Simulation summary

Compound, Space group, Case, Method, Result
CsZnInP2, C2/m, -, PBEsol, formation energy -0.34 eV per atom
SnHg3S4, I-42m, -, PET-OMAD-S (machine-learned potential), volume 27.1 Å³ per atom
MgFeRhPt (110) surface, F-43m, 4.3 Å film, HSE06, calculated band gap 0.00 eV
BaCa2Au2, Cmc21, "neutral Au vacancy (7-fold site), 30-atom cell", PBEsol, density of states within about 0.4 eV of the Fermi level 0.749 states/eV per atom